{"compound": "4H-SiC covered by amorphous Hf₀.₉Be₀.₁O₁.₉", "method": "r2SCAN meta-GGA", "remark": "a learned potential made the glass", "ρ (insulator) [g/cc]": 8.68, "optical permittivity of the dielectric": 4.07}